Simulation summary

formula  system  theory  remark  log10 of the first-order rate constant for reaction of the adsorbed species, in s⁻¹, at 250 °C
a-SiO2 (4.1 OH/nm²)  reaction O-[C3H9Si]* + Ta(NMe2)5 → O-Ta(NMe2)4* + [C3H9Si]NMe2 (Ta(NMe2)5 = pentakis(dimethylamido)tantalum) at a full inhibitor layer of (dimethylamino)trimethylsilane (bound by SiMe3(NMe2) + H* → SiC3H9* + C2H7N; 2.8 per nm²), less one molecule per cell,, 10 Pa gas pressure, 1.45 nm² cell  transition-state theory on optB88-vdW//r²SCAN+rVV10  not checked against measurements; a higher saddle may lie on the way; one patch of a glass that a learned potential made; the slab has a lower form; with estimated vibrations  -17.7
a-Si3N4 with an areal density of 4.3 per nm² for NH2 and 4.3 per nm² for NH  reaction [CH3O3S]* + Ru(EtCp)2 → EtCp* + [CH3O3S]Ru(EtCp) (Ru(EtCp)2 = bis(ethylcyclopentadienyl)ruthenium) at a full inhibitor layer of methanesulfonic acid (bound by MeSO3H + NH2* → CH3SO3* + NH3; 3.4 per nm²), less one molecule per cell,, 10 Pa gas pressure, 1.16 nm² cell  transition-state theory on ωB97M-V//r²SCAN+rVV10  not checked against measurements; from a constrained structure, not a true saddle; its edge-sharing tetrahedra may be unusually reactive; one patch of a glass that a learned potential made; the slab has a lower form; with estimated vibrations  -39.3